Calculated properties

formula	space group	case	method	magnetic moment [μ_B/atom]
CsNiVF6	Imma	-	PBE+U	0.00
ordered EuSe0.5Te0.5	R-3m	(0001) plane strained biaxially by -0.8%	DFT-PBE	3.49